hcp Rh | DFT-PBE | lowest zone-center optical phonon frequency (negative if imaginary) 145.9 cm-1
CoPtNi₃Al₃ [Pm, no. 6] | SevenNet-0 (machine-learned potential) | lowest zone-center optical phonon frequency (negative if imaginary) 72.33 cm-1
TeO3 [R-3c], -1.5% biaxial strain in the (0001) plane | DFT-PBEsol | lowest zone-center optical phonon frequency (negative if imaginary) 196.3 cm-1 | average high-frequency dielectric constant 5.285 | orientationally averaged refractive index in the long-wavelength limit 2.299
GaAlAsSb [P3m1] | DFT (LDA) | lowest zone-center optical phonon frequency (negative if imaginary) 50.80 cm-1
orthorhombic Ca₂Si, shear strain of +3.6% between the [100] and [010] directions | PET-OMAD-S (machine-learned potential) | lowest zone-center optical phonon frequency (negative if imaginary) 94.50 cm-1
GaN | DFT (LDA) | lowest zone-center optical phonon frequency (negative if imaginary) 136.2 cm-1
GaSe, nanosheet, +4% in-plane biaxial strain | DFT-r2SCAN | lowest zone-center optical phonon frequency (negative if imaginary) 55.76 cm-1
GeSi₇ [P4̄3m, no. 215] | GFN1-xTB (tight binding) | lowest zone-center optical phonon frequency (negative if imaginary) 99.48 cm-1
Co₃Ni₄Sn₄ [P3m1, no. 156] | MACE-MPA-0 (machine-learned potential) | lowest zone-center optical phonon frequency (negative if imaginary) 43.02 cm-1
Cu₂PbGeS₄ [I4̄, no. 82], biaxially strained by -1.2% in the (001) plane | PET-MAD-S 1.6 (machine-learned potential) | lowest zone-center optical phonon frequency (negative if imaginary) 29.74 cm-1
MgAgInSn [F-43m] | PET-OMAD-S (machine-learned potential) | lowest zone-center optical phonon frequency (negative if imaginary) 60.82 cm-1
TiTaNbRu₃ [Amm2, no. 38] | PET-OMAD-S (machine-learned potential) | lowest zone-center optical phonon frequency (negative if imaginary) 72.86 cm-1
rocksalt RbH, biaxially strained by +0.75% in the (001) plane | PET-MAD-S 1.6 (machine-learned potential) | lowest zone-center optical phonon frequency (negative if imaginary) 421.2 cm-1
SbRb₃ [Fm3̄m, no. 225], in the unit cell of SbK₃ | DFT-PBE | lowest zone-center optical phonon frequency (negative if imaginary) 57.47 cm-1 | optical anisotropy Δn (n_e − n_o) 0.000
InBP₂ [P4̄m2, no. 115] | SevenNet-0 (machine-learned potential) | lowest zone-center optical phonon frequency (negative if imaginary) 133.2 cm-1
WMoN₂ [P6̄m2, no. 187], +2% (0001) biaxial strain, out-of-plane dimension fixed | DFT-PBE | lowest zone-center optical phonon frequency (negative if imaginary) 89.37 cm-1
Ba₂PbO₄ [Pbam, no. 55] | DFT-PBEsol | lowest zone-center optical phonon frequency (negative if imaginary) 58.41 cm-1 | average high-frequency dielectric constant 5.020 | orientationally averaged refractive index in the long-wavelength limit 2.241
Mg₃Cu₃Bi₄ [P4̄3m, no. 215] | PET-OMAD-S (machine-learned potential) | lowest zone-center optical phonon frequency (negative if imaginary) -43.27 cm-1
LaScNb₂O₈ [C2, no. 5] | MACE-MPA-0+D3(BJ) (machine-learned potential) | lowest zone-center optical phonon frequency (negative if imaginary) 115.9 cm-1
SrHfO₃ [P4/mbm, no. 127], -4.5% (110) biaxial strain, out-of-plane dimension fixed | PET-OMAD-S (machine-learned potential) | lowest zone-center optical phonon frequency (negative if imaginary) -91.81 cm-1
YInAlN₃ [Imm2, no. 44] | MACE-MPA-0 (machine-learned potential) | lowest zone-center optical phonon frequency (negative if imaginary) -283.5 cm-1
Sc2InGaSe6 [R3] | MACE-MPA-0 (machine-learned potential) | lowest zone-center optical phonon frequency (negative if imaginary) 42.26 cm-1
Hf₃Si₄Ge₇ [Cm, no. 8] | PET-OMat-S (machine-learned potential) | lowest zone-center optical phonon frequency (negative if imaginary) -45.78 cm-1
CdZnP₄ [F222, no. 22] | PET-OMat-S (machine-learned potential) | lowest zone-center optical phonon frequency (negative if imaginary) 60.08 cm-1